| formula | symmetry | case | theory | remark | lattice thermal conductivity along the b axis at 300 K (BTE, r2SCAN+U) with the atomic mass of one element modified [W/(m·K)] | c-axis lattice thermal conductivity at 300 K from the Boltzmann transport equation in r2SCAN+U with the atomic mass of one element modified [W/(m·K)] | orientation-averaged lattice thermal conductivity κ_lat with boundary scattering in 50 nm grains and a modified mass for one element (r²SCAN+U, BTE, T = 300 K) [W/(m·K)] |
|---|---|---|---|---|---|---|---|
| cubic CdMn7In16O32 | P-43m | temperature: 300, grain: 50, mass of: Cd, mass: 200.6 | Boltzmann equation in r2SCAN+U, with Cd's mass set to 200.6 | without scattering by spins | 12.77 | 12.77 | 3.61 |